Co7Ir (No. 225); HISS (remark: without LO-TO splitting); ω_max(Γ) 307 cm⁻¹
ZnAsS3 (C2/m), +1.5% biaxial strain in the (001) plane; PET-MAD-S 1.6+D3(BJ) (machine-learned potential) (remark: without LO-TO splitting); ω_max(Γ) 414 cm⁻¹
AlGa2PSb2 (No. 156); GGA-PBEsol (remark: without LO-TO splitting); ω_max(Γ) 344 cm⁻¹
IrSi (No. 129); r²SCAN (remark: without LO-TO splitting); ω_max(Γ) 390 cm⁻¹
chalcopyrite ZnGeSb2, +1.5% biaxial strain in the (001) plane; PET-OMAD-S (machine-learned potential) (remark: without LO-TO splitting); ω_max(Γ) 218 cm⁻¹
Al3AsSb2 (P3m1), -1.6% biaxial strain in the (0001) plane; GGA-PBEsol (remark: without LO-TO splitting); ω_max(Γ) 360 cm⁻¹
ordered Cd0.2Hg0.4Zn0.4Se (No. 119); PET-OMat-S (machine-learned potential) (remark: without LO-TO splitting); ω_max(Γ) 201 cm⁻¹
Sn3Pb3SeS5 (No. 8), -1.5% biaxial strain in the (100) plane; GGA-PBEsol (remark: without LO-TO splitting); ω_max(Γ) 226 cm⁻¹
InSc2N3 (No. 71), at 15 GPa; r²SCAN (remark: without LO-TO splitting); ω_max(Γ) 608 cm⁻¹
antiperovskite AlLa3C; GGA-PBEsol (remark: without LO-TO splitting); ω_max(Γ) 138 cm⁻¹
W2Ca3N6 (No. 139), -1.2% biaxial strain in the (001) plane; GGA-PBEsol (remark: without LO-TO splitting); ω_max(Γ) 913 cm⁻¹
GaAgTe2 (No. 156); r²SCAN+rVV10 (remark: without LO-TO splitting); ω_max(Γ) 231 cm⁻¹